oxygen on a monolayer of Ni on Cu on Co(0001) at +2% strain was studied in RPA (VASP, free layers: 2, k points: 12, layers: 4), where its adsorption energy of oxygen at a coverage of 1/4 ML equals -2.86 eV.